Calculated properties

Calculations on a single tungsten adatom on tantalum (110) subjected to 1.5% in-plane biaxial compression with RPBE (remark: the same calculation in r2SCAN+rVV10 missed its lab check on metal adatoms) yield an adatom binding energy relative to the free atom (negative = bound) of -6.098 eV. Calculations on a single ruthenium adatom on Mo(110) whose surface layer is a quarter Ta with RPBE (remark: the same calculation in r2SCAN+rVV10 missed its lab check on metal adatoms; the added element's arrangement is assumed) yield an adatom binding energy relative to the free atom (negative = bound) of -5.781 eV.